SevenNet-0 (machine-learned potential) gives the Ba-Sr-Al compound BaSrAl₈ in #65 (ε_[100] = -0.8%, uniaxial) (remark: without LO-TO splitting) a highest zone-center phonon of 296 cm-1.
AM05 predicts that an isolated sheet of germanium monoselenide (GeSe) (remark: without LO-TO splitting) has a highest zone-center phonon of 239 cm-1.
DFT (PBEsol) predicts that CaSnHf₂O₆ (calcium tin hafnium oxide) in #123 (remark: without LO-TO splitting) has a highest zone-center phonon of 817 cm-1.
PET-MAD-S 1.6 (machine-learned potential) gives Cd₄ZnTe₅ (cadmium zinc telluride) in #44 (remark: without LO-TO splitting) a highest zone-center phonon of 173 cm-1.
SevenNet-l3i5+D3(BJ) (machine-learned potential) gives an isolated sheet of InSbSTe₂ (remark: without LO-TO splitting) a highest zone-center phonon of 250 cm-1.
PET-OMat-S+D3(BJ) (machine-learned potential) predicts that Na₅SrCaP₃ (sodium strontium calcium phosphide) in #119 (remark: without LO-TO splitting) has a highest zone-center phonon of 261 cm-1.
DFT (PBE) predicts that δ-niobium mononitride (remark: without LO-TO splitting) has a highest zone-center phonon of 375 cm-1.
PET-OMat-S (machine-learned potential) predicts that HFeSe₂ in #58 (remark: without LO-TO splitting) has a highest zone-center phonon of 962 cm-1.
MACE-MPA-0 (machine-learned potential) predicts that Cs₂SrSiO₄ in #164 (remark: without LO-TO splitting) has a highest zone-center phonon of 505 cm-1.
MACE-MPA-0 (machine-learned potential) predicts that HfNbTi₂O₈ (hafnium niobium titanium oxide) in #12 (remark: without LO-TO splitting) has a highest zone-center phonon of 651 cm-1.
DFT (PBE) gives an isolated sheet of Ga₂SeS (biaxial in-plane strain ε = +1%) (remark: without LO-TO splitting) a highest zone-center phonon of 327 cm-1.
DFT (PBEsol) gives zirconium mononitride (ZrN) in #194 (remark: without LO-TO splitting) a highest zone-center phonon of 459 cm-1.
DFT (PBEsol) predicts that CdMgTe2 in P3m1 (remark: without LO-TO splitting) has a highest zone-center phonon of 245 cm-1.
PET-OMAD-S (machine-learned potential) gives the Ag-Cu-Sn compound Ag₅CuSn₂ in #25 (remark: without LO-TO splitting) a highest zone-center phonon of 168 cm-1.
PBE+D3 predicts that Sr₃CdF₈ (strontium cadmium fluoride) in #221 (remark: without LO-TO splitting) has a highest zone-center phonon of 355 cm-1.
DFT (PBE) gives cassiterite (stannic oxide) (ε_[100] = +0.75%, uniaxial) (remark: without LO-TO splitting) a highest zone-center phonon of 683 cm-1. Measurements on unstrained SnO2 (rutile, P42/mnm) find a highest zone-centre phonon of 782 cm⁻¹ (single crystal, B2g).